underdense amorphous InGaZnO₄ of density 5.24 g/cm³, Ga atom (bonded to 4 O; 1.80 Å from the defect) at an O vacancy (charge 0; the missing O was bonded to 2 Ga and 1 Zn; nearest metals Ga at 1.7 Å, Ga at 1.8 Å, Zn at 1.9 Å, Zn at 2.9 Å and Zn at 3.6 Å) / r2SCAN (remark: not checked against measurements; a learned potential made the glass; with the core hole its sign may differ) / initial-state Ga 1s core-level binding energy shift relative to the Ga average in the defect-free film: 0.45 eV / change in the atom's initial-state Ga 1s binding energy on introducing the defect: 0.43 eV
amorphous Ga₂O₃, Ga atom (with a share of the trapped electrons; neighbours O at 1.86, 1.89 and 1.94 Å; nearest metal Ga at 2.41 Å; 3.6 Å from the defect) at an O vacancy holding one H (charge -1; as H on metal; the missing O was bonded to 4 Ga; nearest metals Ga at 1.9 Å, Ga at 2.1 Å, Ga at 2.2 Å, Ga at 2.3 Å and Ga at 3.2 Å) / r2SCAN (remark: not checked against measurements; a learned potential made the glass; metals trap two of the electrons, and in HSE06 such forms are almost never as stable as charge +1; without the cell's charged background, about 0.2 eV higher per unit of positive charge; with the core hole its sign may differ) / initial-state Ga 1s core-level binding energy shift relative to the Ga average in the defect-free film: -0.08 eV / change in the atom's initial-state Ga 1s binding energy on introducing the defect: -0.29 eV
amorphous mixed oxide of indium, gallium and zinc in the atomic proportions 1:3:2, Ga atom (with a share of the trapped electrons; neighbours O at 1.98, 1.99 and 2.02 Å; nearest metal Zn at 2.50 Å; 1.62 Å from the defect) at an O vacancy holding one H (charge -1; as H on metal; the missing O was bonded to 1 In, 1 Ga and 2 Zn; nearest metals Zn at 1.4 Å, Ga at 1.6 Å, Zn at 2.3 Å, In at 2.4 Å and Ga at 3.4 Å) / r2SCAN (remark: not checked against measurements; a learned potential made the glass; it may ionize in a larger cell; metals trap two of the electrons, and in HSE06 such forms are almost never as stable as charge +1; without the cell's charged background, about 0.2 eV higher per unit of positive charge; with the core hole its sign may differ) / initial-state Ga 1s core-level binding energy shift relative to the Ga average in the defect-free film: -0.07 eV / change in the atom's initial-state Ga 1s binding energy on introducing the defect: -0.65 eV
amorphous mixed oxide of indium, gallium and zinc in the atomic proportions 2:1:1, Ga atom (bonded to 4 O; 3.89 Å from the defect) at an O vacancy holding one H (charge -1; as H on metal; the missing O was bonded to 1 In, 1 Ga and 1 Zn; nearest metals In at 2.2 Å, In at 2.6 Å, Ga at 3.3 Å, Zn at 3.6 Å and Ga at 3.8 Å) / r2SCAN (remark: not checked against measurements; a learned potential made the glass; it may ionize in a larger cell; metals trap two of the electrons, and in HSE06 such forms are almost never as stable as charge +1; includes a lasting rearrangement of the glass; without the cell's charged background, about 0.2 eV higher per unit of positive charge; with the core hole its sign may differ) / initial-state Ga 1s core-level binding energy shift relative to the Ga average in the defect-free film: 0.33 eV / change in the atom's initial-state Ga 1s binding energy on introducing the defect: 0.08 eV